Calculated properties

At the ωB97X-D3(BJ) level, an intermediate of the gas-phase ligand exchange Ta(CH3O)5 + AlCl3 → Ta(CH3O)4Cl + Al(CH3O)Cl2 (singlet, with both the old and the new bonds) shows an entropy minus the summed entropies of the isolated reactants, all at 1 bar and 298 K of -189.4 J/(mol K) and a q_Hirshfeld (first reactant fragment) of 0.16 e.
At the ωB97X-D3(BJ) (ωB97X-V for some structures) level, the ReCl5·(CH3)3CNH2 adduct preceding gas-phase protolysis to Re((CH3)3CNH)Cl4 and HCl (on the triplet surface) shows an entropy minus the summed entropies of the isolated reactants, all at 1 bar and 298 K of -182.9 J/(mol K).
According to ωB97X-D3(BJ), the reactant complex of the gas-phase ligand exchange IrHF5 + BH3 → IrH2F4 + BH2F (quartet) has an entropy minus the summed entropies of the isolated reactants, all at 1 bar and 298 K of -138.7 J/(mol K), a d(F–H) of the additional bond between the reactants of 1.20 Å, a Mayer bond order for the additional inter-reactant F-H bond of 0.44, a q_Hirshfeld (first reactant fragment) of -0.01 e and a summed atomic spin populations Σρ_spin of the reactant 1 fragment of 2.27.
At the ωB97X-D3(BJ) level, an intermediate of the gas-phase ligand exchange GaH(CH3)2 + BH3 → GaH2(CH3) + BH2CH3 (singlet, with both the old and the new bonds) shows an entropy minus the summed entropies of the isolated reactants, all at 1 bar and 298 K of -156.6 J/(mol K), a d(Ga–B) of the additional bond between the reactants of 2.22 Å, a Mayer bond order for the additional inter-reactant Ga-B bond of 0.31 and a q_Hirshfeld (first reactant fragment) of 0.24 e.
At the ωB97X-D3(BJ) level, the MoOCl3···GeH3Cl product complex formed by gas-phase abstraction from MoOCl4 by GeH3 (spin multiplicity 2) shows an entropy minus the summed entropies of the isolated reactants, all at 1 bar and 298 K of -135.5 J/(mol K), a q_Hirshfeld (first reactant fragment) of -0.27 e and a summed atomic spin populations Σρ_spin of the reactant 1 fragment of 1.00.
According to ωB97X-D3(BJ), the encounter complex for gas-phase conversion of InF3 and BCl3 into InClF2 and BCl2F by ligand exchange (singlet spin state) has an entropy minus the summed entropies of the isolated reactants, all at 1 bar and 298 K of -134.2 J/(mol K) and a q_Hirshfeld (first reactant fragment) of -0.29 e.
According to ωB97X-D3(BJ), the product complex of the gas-phase reaction MoO2(acac)2 + SiH(NH2)3 → MoH(O)2(acac) + Si(NH2)3(OC(CH3)(CHC(O)(CH3))) (singlet; second reactant: a molecular model of a hydride on nitride; surface modeled: silicon nitride; acac: acetylacetonate) has an entropy minus the summed entropies of the isolated reactants, all at 1 bar and 298 K of -207.9 J/(mol K), a d(Mo–N) of the additional bond between the reactants of 2.41 Å, a Mayer bond order for the additional inter-reactant Mo-N bond of 0.37 and a q_Hirshfeld (first reactant fragment) of 0.01 e.
At the ωB97X-D3(BJ) level, the post-reaction complex for the gas-phase ligand metathesis Hf(CH3O)4 + GeH4 → HfH(CH3O)3 + GeH3OCH3 (singlet spin state) shows an entropy minus the summed entropies of the isolated reactants, all at 1 bar and 298 K of -144.1 J/(mol K) and a q_Hirshfeld (first reactant fragment) of -0.04 e.
At the ωB97X-D3(BJ) level, the reactant adduct of the vapor-phase abstraction step RuH2(PF3)4 + CH3 → RuH(PF3)4 + CH4 (spin multiplicity 2) shows an entropy minus the summed entropies of the isolated reactants, all at 1 bar and 298 K of -86.6 J/(mol K), a q_Hirshfeld (first reactant fragment) of -0.01 e and a summed atomic spin populations Σρ_spin of the reactant 1 fragment of 0.05.
According to ωB97X-D3(BJ), the product complex of the gas-phase ligand exchange Ti(CH3)2Cp2 + Zn(C2H5)2 → Ti(C2H5)(CH3)Cp2 + Zn(C2H5)(CH3) (singlet spin state) has an entropy minus the summed entropies of the isolated reactants, all at 1 bar and 298 K of -184.3 J/(mol K) and a q_Hirshfeld (first reactant fragment) of -0.06 e.
According to ωB97X-D3(BJ), an intermediate of the gas-phase ligand exchange Ni(acac)2 + Al(CH3)3 → Ni(acac)(CH3) + Al(acac)(CH3)2 (triplet, with both the old and the new bonds; acac: acetylacetonate) (remark: a ground state's spin is unsure) has an entropy minus the summed entropies of the isolated reactants, all at 1 bar and 298 K of -193.2 J/(mol K).
According to ωB97X-D3(BJ), the reactant complex of the gas-phase oxygen transfer MoBr4 + N2O → MoOBr4 + N2 (on the triplet surface) has an entropy minus the summed entropies of the isolated reactants, all at 1 bar and 298 K of -126.3 J/(mol K), a q_Hirshfeld (first reactant fragment) of -0.10 e and a summed atomic spin populations Σρ_spin of the reactant 1 fragment of 1.99.
At the ωB97X-D3(BJ) level, the pre-reaction complex of the gas-phase protolysis Sn(CH3)(OH)3 + H2O → Sn(OH)4 + CH4 (singlet spin state) shows an entropy minus the summed entropies of the isolated reactants, all at 1 bar and 298 K of -146.1 J/(mol K) and a q_Hirshfeld (first reactant fragment) of -0.12 e.
At the ωB97X-D3(BJ) level, the product complex of the gas-phase protolysis Ru(dmpd)2 + HI → Ru(dmpd)I + Hdmpd (singlet; Hdmpd: 2,4-dimethyl-1,3-pentadiene, dmpd: 2,4-dimethylpentadienyl) shows an entropy minus the summed entropies of the isolated reactants, all at 1 bar and 298 K of -142.6 J/(mol K) and a q_Hirshfeld (first reactant fragment) of 0.24 e.
At the ωB97X-D3(BJ) level, an intermediate of the gas-phase ligand exchange Ru(Me-amd)2(CO)2 + AlCl3 → Ru(Me-amd)Cl(CO)2 + Al(Me-amd)Cl2 (singlet, with both the old and the new bonds; Me-amd: N,N'-dimethylacetamidinate) shows an entropy minus the summed entropies of the isolated reactants, all at 1 bar and 298 K of -211.0 J/(mol K) and a q_Hirshfeld (first reactant fragment) of 0.25 e.
According to ωB97X-D3(BJ), the reactant complex of the gas-phase abstraction Ir(acac)(CO)2 + F → Ir(CH3C(O)CHC(CH2)O)(CO)2 + HF (doublet; acac: acetylacetonate) has an entropy minus the summed entropies of the isolated reactants, all at 1 bar and 298 K of -118.5 J/(mol K), a d(Ir–F) of the additional bond between the reactants of 2.06 Å, a Mayer bond order for the additional inter-reactant Ir-F bond of 0.62, a q_Hirshfeld (first reactant fragment) of 0.37 e and a summed atomic spin populations Σρ_spin of the reactant 1 fragment of 0.80.
At the ωB97X-D3(BJ) level, the reactant complex (RC) of the silylation MoF5(g) + SiH2Cl2(g) → Mo(SiHCl2)F4(g) + HF(g) (spin multiplicity 2) shows an entropy minus the summed entropies of the isolated reactants, all at 1 bar and 298 K of -166.4 J/(mol K), a d(Mo–Cl) of the additional bond between the reactants of 2.65 Å, a Mayer bond order for the additional inter-reactant Mo-Cl bond of 0.43, a q_Hirshfeld (first reactant fragment) of -0.17 e and a summed atomic spin populations Σρ_spin of the reactant 1 fragment of 0.99.
At the ωB97X-D3(BJ) level, the reactant complex of the gas-phase silylation MoO2(acac)2 + SiH2Cl2 → MoO2(SiHCl2)(acac) + Hacac (singlet; Hacac: acetylacetone (enol), acac: acetylacetonate) shows an entropy minus the summed entropies of the isolated reactants, all at 1 bar and 298 K of -162.2 J/(mol K) and a q_Hirshfeld (first reactant fragment) of 0.07 e.
According to ωB97X-D3(BJ), the reactant complex of the gas-phase protolysis Pt(MeCp)(CH3)2F + HF → Pt(MeCp)(CH3)F2 + CH4 (singlet) has an entropy minus the summed entropies of the isolated reactants, all at 1 bar and 298 K of -132.5 J/(mol K), a d(F–H) of the additional bond between the reactants of 1.47 Å, a Mayer bond order for the additional inter-reactant F-H bond of 0.17 and a q_Hirshfeld (first reactant fragment) of 0.17 e.
According to ωB97X-D3(BJ), the reactant complex of the gas-phase reaction HfCp2Cl2 + Si(NH2)4 → Hf(NHSi(NH2)3)Cp2Cl + HCl (singlet; second reactant: a molecular model of an amino group; surface modeled: silicon nitride) has an entropy minus the summed entropies of the isolated reactants, all at 1 bar and 298 K of -183.1 J/(mol K) and a q_Hirshfeld (first reactant fragment) of -0.13 e.
At the ωB97X-D3(BJ) level, the product complex of the gas-phase ligand exchange AlH(CH3)2 + Al(N(CH3)2)3 → AlH(N(CH3)2)(CH3) + Al(N(CH3)2)2(CH3) (singlet) shows an entropy minus the summed entropies of the isolated reactants, all at 1 bar and 298 K of -216.8 J/(mol K), a d(Al–N) of the additional bond between the reactants of 1.95 Å, a Mayer bond order for the additional inter-reactant Al-N bond of 0.63 and a q_Hirshfeld (first reactant fragment) of -0.20 e.
At the ωB97X-D3(BJ) (ωB97X-V for some structures) level, a ligand-exchange intermediate for WHCl4(g) + BH3(g) → WH2Cl3(g) + BH2Cl(g) (doublet, with both the old and the new bonds, off the path) shows an entropy minus the summed entropies of the isolated reactants, all at 1 bar and 298 K of -157.2 J/(mol K).
According to ωB97X-D3(BJ), the post-reaction complex for the gas-phase ligand metathesis MoOF4 + TiCl4 → MoOClF3 + TiCl3F (singlet spin state) has an entropy minus the summed entropies of the isolated reactants, all at 1 bar and 298 K of -159.1 J/(mol K), a d(F–Ti) of the additional bond between the reactants of 2.23 Å, a Mayer bond order for the additional inter-reactant F-Ti bond of 0.21 and a q_Hirshfeld (first reactant fragment) of -0.03 e.
According to ωB97X-D3(BJ), the reactant complex (RC) of Sb(N(CH3)2)3 + CH3OH → Sb(N(CH3)2)2(CH3O) + HN(CH3)2, a gas-phase protolysis (singlet spin state) has an entropy minus the summed entropies of the isolated reactants, all at 1 bar and 298 K of -148.2 J/(mol K) and a q_Hirshfeld (first reactant fragment) of 0.09 e.